Calculated properties

tetragonal Mg₃Ag₁₂Al (space group P4/mmm), neutral native Al interstitial (Alᵢ), calculated in a cell of 32 atoms by BLYP (remark: doubtful) → electronic density of states near the Fermi level (within about 0.4 eV) 0.310 states/eV per atom
rhombohedral Ti₂SbS (space group R3m), neutral O in an interstitial position (Oᵢ), calculated in a cell of 52 atoms by r2SCAN → electronic density of states near the Fermi level (within about 0.4 eV) 0.664 states/eV per atom
trigonal VPt₃Se₅Te₃ (space group P3m1), Bi dopant on a Pt site (Bi(Pt)) (site 3 of 3), 1 out of 9 by r2SCAN+D3(BJ) → electronic density of states near the Fermi level (within about 0.4 eV) 0.392 states/eV per atom, spin polarisation of the electronic states near the Fermi level 40.79 %, total magnetization of the cell 4.941 Bohr magnetons, largest atomic spin magnetic moment 1.922 Bohr magnetons
L12 TiPt₃ (space group Pm-3m), Sn dopant on a Ti site (Sn(Ti)), 12.5% Sn-doped by r2SCAN → electronic density of states near the Fermi level (within about 0.4 eV) 0.597 states/eV per atom
tetragonal Ca₂Au₃InGa₄ (space group P-4m2) by v2-sregTM → electronic density of states near the Fermi level (within about 0.4 eV) 0.381 states/eV per atom
orthorhombic Ta₅Al₃ (space group Fmmm) by rev-vdW-DF2 → electronic density of states near the Fermi level (within about 0.4 eV) 0.526 states/eV per atom
monoclinic Hf₂InTe₄ (space group P2/m) by r2SCAN → electronic density of states near the Fermi level (within about 0.4 eV) 0.418 states/eV per atom
A15 W₃Si (space group Pm-3n) by r2SCAN+D3(BJ)+SOC → electronic density of states near the Fermi level (within about 0.4 eV) 0.410 states/eV per atom